At the DFT-PBEsol level, Pb2Cl5F (I4mm) (remark: doubtful: the cell and its end members may not have kept one structure) shows a formation energy referenced to the Fm-3m phases of PbF3 and PbCl3 of -7.909 meV per atom.